First-principles data

Compound; Symmetry; System; Theory; Plasma energy of the free electrons [eV]
hexagonal Sc3Al intermetallic; P6_3/mmc; -; r²SCAN, from the optical spectrum; 2.70
ScNiGe; Pnma; -; r²SCAN, from the optical spectrum; 3.56
anti-ThCr2Si2-type La2BiO2; -; wavelength: 555, thickness: 200; PBEsol, from the optical spectrum; 4.08
orthorhombic Ca2PrRh intermetallic; Cmcm; -; r²SCAN, from the optical spectrum; 1.93